Calculated properties

crystal & symmetry & observed & functional & result \\
\hline
Ta3V2Ru5 & P2/m & - & PBE & D_calc 12.59 g cm⁻³; energy above the lowest-energy combination of other phases 12 meV atom⁻¹; cohesive energy per atom 7.17 eV per atom; density of states at the Fermi level 0.82 per eV per atom \\
Ca1 Rh2 Zn3 & #191 & - & r2SCAN & E_form -0.50 eV per atom \\
Cs2 Ir1 O4 Rb2 & #12 & - & r2SCAN & E_form -1.34 eV per atom \\
Ba1 Cu1 Nd1 S3 & #63 & - & PBE & E_form -1.70 eV per atom \\
Fe1 Li1 Ni1 O3 & #5 & - & r²SCAN+U & calculated minimum direct energy gap 2.52 eV \\
KHg2-type SrAl2 & - & density 3.12 g/cm³ (orthorhombic) & r2SCAN & D_calc 3.12 g cm⁻³; energy above the lowest-energy combination of other phases -9 meV atom⁻¹; cohesive energy per atom 3.29 eV per atom; density of states at the Fermi level 0.17 per eV per atom \\
Br4 Ge1 Sr1 & #10 & - & r²SCAN+rVV10 & D_calc 4.05 g cm⁻³; energy above the lowest-energy combination of other phases 56 meV atom⁻¹; cohesive energy per atom 3.43 eV per atom \\
Fe2 Ge2 Y1 & #139 & - & PBE & maximum on-site magnetic moment 1.46 μB; spontaneous magnetization 0.00 T; unsigned degree of spin polarisation at E_F 0.0 %; energy of the lowest non-ferromagnetic order relative to the ferromagnetic state -34 meV per magnetic atom \\